DFT results

When Zn2AsI (Pna21) is calculated with r2SCAN+rVV10, the bulk modulus is 42 GPa. We ran Boltzmann equation in r2SCAN+rVV10 on TlHg3Cd3GeAs3S12 (R3) (temperature: 300) and found that its mean width of the phonons, as a share of their frequency, in r2SCAN with dispersion forces at 300 K is 8.0 %. In experiments on La4As3 (I-43d), the superconducting temperature is 0.65 K (anti-Th3P4 type). When La4As3 (I-43d, #220) is calculated with anisotropic Eliashberg theory in r2SCAN, the superconducting temperature by anisotropic Eliashberg theory in r2SCAN is 5.5 K. We ran r2SCAN, for the best-conducting or the mean polarisation on K12WO6 (P-3, #147) and found that its energy of the lowest plasmon for the best-conducting or the mean polarisation is 2.31 eV. We ran HSE on Mg2Nb2O7 (C2/c, #15) and found that its calculated least direct gap is 4.97 eV, its calculated band gap with spin-orbit coupling is 4.92 eV, its density is 4.84 g/cm³ and its energy above competing phases is 35 meV/atom. We ran r2SCAN+rVV10 on Li3ScMo2Ir6 (Immm, #71) and found that its density is 14.07 g/cm³, its energy above competing phases is 72 meV/atom, its cohesive energy is 5.92 eV/atom and its states at Fermi level is 0.081 per eV per atom. When LiMg2GeO3N (Pmn2_1, #31) is calculated with HSE, the magnetic moment is 0.00 μB per atom. When Bi6IrO12 (R-3, #148) is calculated with r²SCAN (remark: without scattering by spins), the lattice thermal conductivity along a at 300 K by the Boltzmann equation in r2SCAN is 1.59 W/(m K), the lattice thermal conductivity along b at 300 K by the Boltzmann equation in r2SCAN is 1.59 W/(m K), the lattice thermal conductivity along c at 300 K by the Boltzmann equation in r2SCAN is 2.25 W/(m K), the mean lattice thermal conductivity with one isotope of each element at 300 K by the Boltzmann equation in r2SCAN is 1.81 W/(m K) and the lattice thermal conductivity in its best direction at 300 K by the Boltzmann equation in r2SCAN is 2.25 W/(m K).